Simulation summary

| crystal | space group | functional | result |
|---|---|---|---|
| triclinic GaPOS3 | P1 | r2SCAN meta-GGA | average net Bader charge per Ga atom 1.49 e; average net Bader charge per P atom 2.25 e; average net Bader charge per O atom -1.46 e; average net Bader charge per S atom -0.76 e |
| tetragonal LaNiGaN | P4/nmm | r2SCAN meta-GGA | plasma frequency ωp 3.81 eV; rms Fermi velocity ⟨v_F²⟩^(1/2) 5.16 ×10⁵ m/s; ρ0 × λ 18.2 ×10⁻¹⁶ Ω m²; lowest free-carrier plasma energy 3.22 eV; ωp,max 4.08 eV; best-axis ρλ 16.3 ×10⁻¹⁶ Ω m² |
| orthorhombic Fr2BePo2 | Ibam | r2SCAN+rVV10 | electric field gradient (EFG) Vzz at polonium nuclei -36.6 ×10²¹ V/m²; quadrupole asymmetry parameter for polonium 0.33 |
| orthorhombic MnAs3O9 | C222_1 | r2SCAN+U | effective mass of holes in the b direction 7.5 m_0; hole effective mass along [100] 12 m_0; c-axis hole effective mass 15 m_0 |